[r²SCAN+rVV10] monoclinic Na₈As₂Se [C2/m, #12]: distance to the next valence band = 0.11 eV
[r²SCAN+rVV10] Cs3HI2 [P-3m1]: distance to the next valence band = 1.13 eV
[DFT (r2SCAN)] Ruddlesden–Popper Sr3Ti2O7 [I4/mmm]: distance to the next valence band = 0.00 eV
[r²SCAN+rVV10] tetragonal In₂LiKBr₈ [I4̄m2, #119]: distance to the next valence band = 0.00 eV
[r²SCAN+rVV10] orthorhombic Ba₂RbCl₅ [Immm, #71]: distance to the next valence band = 0.16 eV
[DFT (r2SCAN)] Rb2SnF6 [P-3m1]: distance to the next valence band = 0.00 eV
[r²SCAN+rVV10] monoclinic AuCs₆Br₂Cl₃ [C2/m, #12]: distance to the next valence band = 0.91 eV
[r²SCAN+rVV10] monoclinic C₆H₆N₂O₄S [P2₁, #4]: distance to the next valence band = 0.00 eV
[r²SCAN+rVV10] RbZnAlAs2 [Cmme]: distance to the next valence band = 0.39 eV
[DFT (r2SCAN)] monoclinic K₃AsF₆Cl₂ [C2/m, #12]: distance to the next valence band = 0.15 eV
[DFT (r2SCAN)] orthorhombic LiAsF₆·H₂O [Imma, #74]: distance to the next valence band = 0.03 eV
[r²SCAN+rVV10] rhombohedral IrTe₆Cl₃ [R3̄c, #167]: distance to the next valence band = 0.00 eV